Simulation summary

Crystal & Space group & Theory & Remark & Result \\
\hline
CoMgO$_2$ & #227 & r²SCAN+U & the magnetic order is undecided & highest magnetic moment on any atom 2.62 μ_B; μ_0M_s 0.92 T; min(E$_{non}$-FM) − E$_{FM}$ 0.0 meV per magnetic atom \\
Li2Ga2O(BO3)2 & Ama2 & r2SCAN & - & net spin moment 0.00 μB per atom \\
BeFeCrO4 & Pnma & r2SCAN & - & V/N 9.2 Å³/atom \\
Rb5S2Cl & P21/c & r2SCAN & - & electronic part of the relative permittivity at the r²SCAN level 2.99 \\
Cd$_4$Mg$_3$Pb$_5$ & #123 & r2SCAN & - & D$_{calc}$ 8.51 g cm⁻³; cohesive energy of the solid 1.99 eV atom⁻¹; density of states at the Fermi level 0.40 per eV per atom \\
B$_5$H$_{21}$Mg$_3$ & #9 & r2SCAN & - & electronic part of the relative permittivity at the r²SCAN level 2.37 \\
ErNiSn & #189 & PBE & - & K$_0$ 97 GPa \\
BaS$_4$SnTl$_2$ & #18 & r²SCAN+rVV10 & - & D$_{calc}$ 5.84 g cm⁻³; energy relative to competing phases 25 meV atom⁻¹; cohesive energy of the solid 3.84 eV atom⁻¹ \\